Calculated properties

HSE06 on r2SCAN geometries run on amorphous In-Zn oxide (In:Zn = 1:1), O atom (bonded to 3 In and 1 Zn at 1.95 to 2.30 Å), defect-free, quenched sample 3 (remark: such values missed their lab check; a learned potential made the glass) finished: oxygen-17 quadrupolar coupling C_Q = -1.83 MHz
LAK on r2SCAN+rVV10 geometries run on 2H-WSe2 (P63/mmc) with Nb on 3.12% of the W sites (5.0×10²⁰ cm⁻³), bulk layered crystal, periodic array of neutral dopants, at the undoped r2SCAN+rVV10 lattice, no spin-orbit coupling (remark: not checked against measurements) finished: doping-induced valence band edge shift (aligned at the host cores) = 0.059 eV, valence-band-edge spectral weight after doping = 97 %, Nb character of the VBM = 3.5 %, CBM shift upon doping, with host-core alignment = 0.025 eV, spectral weight P_Km(k) of the conduction band edge state = 99 %, Nb contribution to the conduction band minimum = 1.0 %
r2SCAN meta-GGA run on amorphous InGaZnO4 of low density (4.75 g/cm³), 11 O atoms (those within 4 Å of the defect) at an O vacancy holding one H (charge -1; as H on metal; the missing O was bonded to 2 In and 1 Zn; nearest metals In at 1.4 Å, In at 2.4 Å, Zn at 2.6 Å, Ga at 3.1 Å and In at 3.7 Å) (remark: not checked against measurements; a learned potential made the glass; metals trap two of the electrons, and in HSE06 such forms are almost never as stable as charge +1; without the cell's charged background, about 0.2 eV higher per unit of positive charge) finished: mean initial-state chemical shift in O 1s binding energy with respect to the same sites in the defect-free host = -0.30 eV
r2SCAN + T-matrix and Boltzmann transport run on zinc-blende gallium monophosphide, B replacing P, charge state -2, free-carrier scattering neglected, defect concentration 1 × 10²⁰ cm⁻³ (remark: this method missed its lab check on dopants that give free carriers) finished: mean phonon-defect scattering rate at 0.5 THz (mass perturbation only) = 0.00075 ns⁻¹, mean phonon-defect scattering rate at 1 THz (mass perturbation only) = 0.013 ns⁻¹, mean phonon-defect scattering rate at 1.5 THz (mass perturbation only) = 0.069 ns⁻¹, mean phonon-defect scattering rate at 2 THz (mass perturbation only) = 0.26 ns⁻¹, mean phonon-defect scattering rate at 3 THz (mass perturbation only) = 2.4 ns⁻¹
transition-state theory on r2SCAN+rVV10 run on AlN(0001), with NH2 on three in four of the top Al atoms and NH3 on the rest, carrying the product of Ru(tmm)(CO)3 → Ru(tmm)(CO)2* + CO, reaction Ru(tmm)(CO)2* + H2 → Ru(tmm)(CO)(H2)* + CO, 1.00 nm² supercell, gas pressure 10 Pa (remark: not checked against measurements; the adsorbed and transition states count from slightly different forms of the surface; the polar slab has an unscreened field; the precursor's own reaction is doubtful; the reference surface relaxed to a lower form; with estimated vibrations) finished: log10 of the net turnover frequency in s⁻¹ at 150 °C, neglecting competing reactions = -21.2, log10 of the net turnover frequency in s⁻¹ at 250 °C, neglecting competing reactions = -16.4, log10 of the net turnover frequency in s⁻¹ at 350 °C, neglecting competing reactions = -13.1, log10 of the net turnover frequency in s⁻¹ at 450 °C, neglecting competing reactions = -10.8
rev-vdW-DF2 run on the reaction OBO* → BO* + O* on Rh(111) (remark: this method missed its lab check) finished: forward activation barrier from the adsorbed reactant = 1.37 eV
optB88-vdW//rev-vdW-DF2 run on dissociation of adsorbed Ru(CF₃C(O)CC(CF₃)O) into Ru* and CF₃C(O)CC(CF₃)O* on Ru(0001) (remark: the same calculation in rev-vdW-DF2 missed its lab check; the saddle has no imaginary mode on a rigid slab) finished: forward activation barrier from the adsorbed reactant = 0.54 eV
HSE06 hybrid DFT run on CrB-type scandium monosilicide (remark: not checked against measurements) finished: total Fermi surface area, summed over both spins = 20.6 Å⁻², average Fermi velocity = 5.93 ×10⁵ m/s, N(E_F) = 0.410 states/(eV atom)
HISS run on S vacancy with added 2 F near the interface of amorphous SiO2 on monolayer MoS2, 1.5 Å from interface 1 in monolayer MoS₂ (remark: one site in one model; one charge is only metastable; the defect moves or rebonds away from this site; includes a wider rearrangement of the stack; the same calculation in HSE06 missed its lab check) finished: ε(-1/-2) − E_VBM (monolayer MoS₂) = 2.26 eV
r2SCAN+rVV10 run on OSG (SiCOH) with a Si-CH₂-Si to Si-O-Si ratio of 1:3 (Si₃₂C₁₆O₄₈H₃₂ cell), one H2 molecule, most stable site in a single supercell, center 2.91 Å from the nearest unperturbed host atom, shortest guest–host distance d(H–H) = 2.79 Å, static (remark: the glass is a bond-switching model) finished: molecular Bader charge = 0.00 e, intramolecular bond distance = 0.748 Å, maximum atomic displacement of the glass = 0.04 Å, deformation energy of the glass = 0.00 eV
CCSD(T)//ωB97X-D3(BJ) run on gas-phase ion-pair formation e⁻ + BMe2(NH2) → BMe(NH2)⁺ + CH3⁻ + e⁻ (remark: not checked against measurements) finished: thermochemical threshold E_th(0 K) = 10.49 eV
PBE0-D3(BJ) run on gaseous [Ga(OEt)]2 finished: dipole moment = 0.22 D, ε_HOMO = -5.77 eV, calculated ΔE_HOMO-LUMO = 4.95 eV, zero point energy = 368.5 kJ/mol, standard molar entropy at 298 K = 459 J/(mol K), wavenumber of the strongest IR-active mode in the harmonic approximation = 468 1/cm
r2SCAN meta-GGA run on amorphous In-Ga-Zn oxide (In:Ga:Zn = 1:2:1), Ga atom (neighbours O at 1.83, 1.87 and 1.91 Å; H at 1.53 Å; nearest metal Ga at 3.13 Å; 1.53 Å from the defect) at an O vacancy holding one H (charge -1; as H on metal; the missing O was bonded to 1 In, 2 Ga and 1 Zn; nearest metals Ga at 1.6 Å, In at 1.8 Å, Ga at 2.1 Å, Zn at 2.6 Å and Zn at 3.6 Å) (remark: such values missed their lab check; a learned potential made the glass; metals trap two of the electrons, and in HSE06 such forms are almost never as stable as charge +1) finished: ⁷¹Ga NMR quadrupolar coupling parameter C_Q = -28.9 MHz, EFG tensor asymmetry = 0.19
PBEsol ΔSCF on r2SCAN geometries run on low quartz (silicon(IV) oxide), oxygen–silicon divacancy, charge 0, atom: Si with 4 O at 1.61 to 1.69 Å, 1.4 Å from the defect (remark: such values missed their lab check; the pair came apart as it relaxed; the frozen core may make Si's shifts 10 to 20% too large) finished: Si 2p core-level shift relative to the perfect crystal = 0.53 eV
DFT (PBEsol) run on clean Si(111)-2×2 with adatoms, band of the scissor of SiH2 bonded to C and Si (one mode per cell) at the reacting site after the step SiH3CH3(g) → SiH2CH3* + H* (at an adatom and the nearest rest atom (bare Si and bare Si)), supercell cross-section 1.5 nm² (remark: not checked against measurements; the product may have lower forms) finished: integrated IR absorption intensity per cell, polarised along the surface normal = 0.8 km/mol
PBEsol + non-self-consistent spin-orbit coupling on rescaled r2SCAN geometries run on tantalum(III) nitride (P-6m2), unsupported (0001) film with a thickness of 0.72 nm, made, 5-atomic-layer slab, Ta termination on both surfaces, ordered O overlayer adsorbed on the upper one at a coverage of 6.7 atoms/nm², 300 K, current ∥ [11-20] (remark: not checked against measurements; a slightly lower magnetic state may exist) finished: width-normalized ballistic conductance at ΔE_F = -0.2 eV = 8.05 G₀/nm, width-normalized ballistic conductance at ΔE_F = -0.1 eV = 7.79 G₀/nm, width-normalized ballistic conductance at ΔE_F = +0.1 eV = 6.46 G₀/nm, width-normalized ballistic conductance at ΔE_F = +0.2 eV = 5.28 G₀/nm
a collision-limit estimate on ωB97M-V//PBE0-D3(BJ) run on gas-phase reaction ZnHI → ZnI + H (remark: not checked against measurements) finished: log10 of an upper bound on the high-pressure rate constant in s⁻¹ at 200 °C = -19.1, log10 of an upper bound on the high-pressure rate constant in s⁻¹ at 300 °C = -12.9, log10 of an upper bound on the high-pressure rate constant in s⁻¹ at 400 °C = -8.5
DFT-LDA run on polar orthorhombic (Pca21) HfO2 with V on 3.12% of the cation sites and N on 1.56% of the anion sites, stress-free, one quasi-random Hf31VO63N cell, single domain, axis 1 the long one and 3 along the polarization as counted from fluorite (remark: not checked against measurements) finished: stress-form piezoelectric constant (e33) = -1.67 C m⁻², stress-form piezoelectric constant (e31) = -1.78 C m⁻², stress-form piezoelectric constant (e32) = -1.63 C m⁻², stress-form piezoelectric constant (e15) = -0.30 C m⁻², stress-form piezoelectric constant (e24) = 0.70 C m⁻²
PBE0-D3(BJ)//ωB97X-D3(BJ) run on the gas-phase reaction MoCl5 + Si(CH3)(OSiH3)3 → Mo(CH3)Cl4 + SiCl(OSiH3)3, second reactant: a molecular model of a methyl; surface modeled: a low-k organosilicate (remark: not checked against measurements) finished: enthalpy change of the reaction at 298 K = -7.3 kJ/mol
rev-vdW-DF2 run on CH₃C* → CH₂C* + H* on Ir(211) finished: d(C–H) at the transition state for the bond being cleaved = 1.49 Å, TS imaginary mode frequency with a frozen slab (absolute value) = 772 1/cm, net QTAIM charge on the adsorbate in the transition state = -0.27 e, ΔZPE‡ (forward) = -0.12 eV
harmonic free energies on rev-vdW-DF2 run on layer of Zn adatoms on the (111) surface of Ni, cell cross-section 0.85 nm^2 (remark: not checked against measurements; rough, and ignores reactions; a lower bound, as no denser layer was counted) finished: equilibrium coverage (200 °C, under 10 Pa of Zn) = 18.9 per nm², equilibrium coverage (300 °C, under 10 Pa of Zn) = 18.9 per nm²
r2SCAN+rVV10 on r2SCAN geometries run on aluminium (Fm-3m), cleavage along a (111) plane decorated with H interstitials, hydrogen sheet concentration 3.63/nm², equivalent to 1 in every 4 primitive planar cells, neutral supercell, split at an interlayer distance of 2.30 Å (remark: not checked against measurements) finished: energy per unit cross-sectional area to cleave into two relaxed surfaces = 1.842 J/m^2
r2SCAN ΔSCF on r2SCAN+rVV10 geometries run on hydroxylated monoclinic HfO2(-111), with 2.3 terminal OH and 2.3 bridging OH per nm², Hf atom (in C2H6HfN; bonded to N, and to 4 O of the surface) of the adsorbed product of the step O-H* + (O)2Hf(NMe2)2* → (O)3Hf(NMe2)* + HNMe2 (earlier: Hf(NMe2)4 binds at O-H and loses NMe2 as HNMe2, then the grafted group loses NMe2 as HNMe2 to another O-H), coverage 0.76 per nm² (remark: its lab check passed, but had no case like this; the product may have lower forms; less sure for a transition metal in a compound) finished: Hf 4f7/2 binding energy shift relative to the substrate peak = -1.10 eV, Hf 4f7/2 initial-state shift vs. the substrate line = -1.32 eV, relaxation contribution to the Hf 4f7/2 chemical shift with respect to the substrate peak = 0.22 eV
ωB97M-V//ωB97X-D3(BJ) run on gas-phase ion-pair formation e⁻ + CoCl2(SMe2) → CoCl(SMe2)⁺ + Cl⁻ + e⁻ (remark: not checked against measurements) finished: thermochemical threshold E_th(0 K) = 7.36 eV
transition-state theory on r2SCAN+rVV10 run on pristine Mo(110), reaction Hf(NMe2)4 → C8H23HfN4* + H* (by C-H scission; Hf(NMe2)4 = tetrakis(dimethylamido)hafnium) at a full inhibitor layer of trimethoxy(propyl)silane (bound by Si(nPr)(OMe)3 → SiC5H13O2* + CH2O* + ½ H2; 2.0 per nm²), less one molecule per cell,, 1.54 nm² supercell, gas pressure 10 Pa (remark: not checked against measurements; assumes that the H is carried off; with estimated vibrations) finished: log10 of the net turnover frequency in s⁻¹ at 150 °C, neglecting competing reactions = 3.0, log10 of the net turnover frequency in s⁻¹ at 250 °C, neglecting competing reactions = 1.2, log10 of the net turnover frequency in s⁻¹ at 350 °C, neglecting competing reactions = 0.1
a collision-limit estimate on r2SCAN-D4//PBE0-D3(BJ) run on gas-phase reaction WCl5(NHtBu) → WCl5 + NHtBu (remark: not checked against measurements; spin-orbit coupling is treated only roughly) finished: log10 of an upper bound on the high-pressure rate constant in s⁻¹ at 200 °C = -3.7, log10 of an upper bound on the high-pressure rate constant in s⁻¹ at 300 °C = 0.4, log10 of an upper bound on the high-pressure rate constant in s⁻¹ at 400 °C = 3.2
r2SCAN with HSE06 band edges run on B-ditantalum pentoxide, Cu replacing Ta (remark: a further charge may be stable; this method missed its lab check) finished: minimum stable charge q_min = -4 e
rev-vdW-DF2//r2SCAN+rVV10 run on BaF₂(111) surface, reaction BaI* + F* → Ba vacancy + BaFI(g) at a top Ba atom (originally bonded to 7 F), 1.48 nm^2 surface supercell (remark: not checked against measurements) finished: desorption energy of the volatile etch product = 5.44 eV
scalar-relativistic MP2 run on isolated neutral Kr–Zr atom pair, different orbitals for different spins, lowest state found (remark: unlike r2SCAN's) finished: net number of unpaired spins at a separation of 1.3 Å = 2, net number of unpaired spins at a separation of 1.4 Å = 2, net number of unpaired spins at a separation of 1.5 Å = 2, net number of unpaired spins at a separation of 1.6 Å = 2, net number of unpaired spins at a separation of 2.2 Å = 2, net number of unpaired spins at a separation of 2.4 Å = 2
scalar-relativistic ωB97M-V run on isolated neutral He–B atom pair, lowest electronic state found, head-on collision, vs. center-of-mass energy (remark: not checked against measurements) finished: distance of closest approach at 1 eV = 1.510 Å, distance of closest approach at 3 eV = 1.082 Å, distance of closest approach at 10 eV = 0.768 Å, distance of closest approach at 30 eV = 0.562 Å, distance of closest approach at 100 eV = 0.3643 Å, distance of closest approach at 300 eV = 0.207 Å
r2SCAN meta-GGA run on the bcc Mo(110) / 7 atomic planes of bcc Ta(110) / bcc Mo(110) junction, listed from the bottom up, strained by up to 3.1%, close-packed rows parallel (remark: this method missed its lab check; an idealized interface) finished: work of adhesion between the Ta and the upper Mo = 5.99 J/m^2
r2SCAN meta-GGA run on Ga-substituted wurtzite Al₀.₈₃Sc₀.₁₇N (8.33% cation-site substitution), no applied stress, one SQS realization with cell contents Al₃₆Sc₈Ga₄N₄₈, uniformly poled (one domain) (remark: not checked against measurements) finished: elastic stiffness coefficient c11 (Voigt notation) = 347 GPa, elastic stiffness coefficient c12 (Voigt notation) = 143 GPa, elastic stiffness coefficient c13 (Voigt notation) = 121 GPa, elastic stiffness coefficient c33 (Voigt notation) = 293 GPa, elastic stiffness coefficient c44 (Voigt notation) = 107 GPa